Simulation summary

Au2Mn2Te (space group No. 129) was studied in r²SCAN+rVV10, where its net magnetization equals 0.00 Bohr magnetons per atom. Within PBEsol, AlHfC (space group No. 143) is found to have a net magnetization of 0.00 Bohr magnetons per atom. Within r²SCAN+U, MgY2SiO6 (space group No. 14) is found to have an average volume per atom of 10.3 A^3/atom. MoV2Ti3B12 (space group No. 191) was studied in HSE06, where its computed band gap equals 0.00 eV.